Computed values

- amorphous InGaZnO4 of low density (4.75 g/cm³), Ga atom (bonded to 4 O at 1.80 to 1.88 Å) (the lower in coupling of 2 such), defect-free, quenched sample 4: HSE06 on r²SCAN geometries (remark: such values missed their lab check; a learned potential made the glass) quadrupole coupling C_Q of ⁷¹Ga -19.1 MHz